DFT results

Compound & Symmetry & Case & Theory & Result \\
\hline
ZnTaO$_3$ & P$\bar{1}$, no. 2 & hole-type charge carriers & r2SCAN+SOC & thermoelectric power at 600 K and a carrier density of 1e+18 cm⁻³ 661 μV/K; thermoelectric power at 600 K and a carrier density of 1e+19 cm⁻³ 463 μV/K; thermoelectric power at 600 K and a carrier density of 1e+20 cm⁻³ 267 μV/K; thermoelectric power at 600 K and a carrier density of 1e+21 cm⁻³ 102 μV/K \\
ZB InP & - & - & r2SCAN & lattice dilation term of the bandgap temperature coefficient at 300 K -0.06 meV/K; band gap shift due to zero-point lattice expansion -23 meV; implicit (lattice dilation) shift of E$_g$ at 300 K from its static-lattice value -30 meV \\
Ca2YMoO6 & P21/c & - & r2SCAN+U and HSE06 & low-frequency dielectric constant 30.6 \\
ZnCr2Se4 & Fd-3m & - & r2SCAN & Zn-projected ⟨ω$_{ph}$⟩ 143 cm^-1; Cr-projected ⟨ω$_{ph}$⟩ 229 cm^-1; Se-projected ⟨ω$_{ph}$⟩ 163 cm^-1 \\